Calculated properties

r²SCAN+rVV10 gives La2Os2I (P63/mmc) a max. atomic moment of 0.03 μB, a μ_0M_s of 0.02 T and an absolute spin polarisation at the Fermi level of 2 %.

DD-r²SCANH with spin-orbit coupling predicts that CuPS4 (C2/c) has an Eg^dir − Eg (DD-r2SCANH) of 0.08 eV.